DFT results

Cu2InAlS4 [I-4, no. 82], small electron polaron
functional: r2SCAN
remark: no self-trapped carrier was found
trapping energy: 0.00 eV

stannite Cu2MgSnS4, small electron polaron
functional: r2SCAN
remark: no self-trapped carrier was found
trapping energy: 0.00 eV

AgZnPO4 [P21, no. 4], self-trapped hole polaron
functional: r2SCAN
trapping energy: 1.08 eV
level above valence band: 2.29 eV
distortion energy: 1.21 eV
hopping barrier: 0.40 eV

K4(H2P2O7)2·H2O [C2/c, no. 15], self-trapped hole polaron
functional: r2SCAN
trapping energy: 1.63 eV
level above valence band: 3.49 eV
distortion energy: 1.86 eV

spinel Sn3N4, self-trapped hole polaron
functional: r2SCAN
remark: no self-trapped carrier was found
trapping energy: 0.00 eV

BaGeSi3O9 [P-6c2, no. 188], small electron polaron
functional: r2SCAN
trapping energy: 0.18 eV
level below conduction band: 2.04 eV
distortion energy: 1.86 eV

Re6Se7I4 [R3c, no. 161], self-trapped hole polaron
functional: r2SCAN+rVV10
remark: no self-trapped carrier was found
trapping energy: 0.00 eV

Zn2SiO4-II, self-trapped hole polaron
functional: r2SCAN
trapping energy: 0.47 eV
level above valence band: 1.55 eV
distortion energy: 1.08 eV
hopping barrier: 0.05 eV

Na6MgS4 [P63mc, no. 186], small electron polaron
functional: r2SCAN
remark: no self-trapped carrier was found
trapping energy: 0.00 eV

BaGa(BO3)F2 [P63/m, no. 176], small electron polaron
functional: r2SCAN
trapping energy: 0.61 eV
level below conduction band: 2.76 eV
distortion energy: 2.15 eV
hopping barrier: 0.61 eV

ZnTa2O6 [Pbcn], self-trapped electron
functional: r2SCAN
trapping energy: 0.28 eV
level below conduction band: 0.72 eV
distortion energy: 0.44 eV

AsS2 [P21, no. 4], self-trapped hole polaron
functional: r2SCAN+rVV10
remark: no self-trapped carrier was found
trapping energy: 0.00 eV

CaGa2Se4 [Fddd], self-trapped electron
functional: r2SCAN
remark: no self-trapped carrier was found
trapping energy: 0.00 eV

RbDyO2 [R-3m], self-trapped electron
functional: r2SCAN
remark: no self-trapped carrier was found
trapping energy: 0.00 eV

X2-Y2SiO5 [C2/c, no. 15], self-trapped hole polaron
functional: r2SCAN
trapping energy: 0.97 eV
level above valence band: 2.51 eV
distortion energy: 1.54 eV
hopping barrier: 0.11 eV

SrY2O4 [Pnma], self-trapped hole
functional: r2SCAN
trapping energy: 0.48 eV
level above valence band: 1.48 eV
distortion energy: 1.00 eV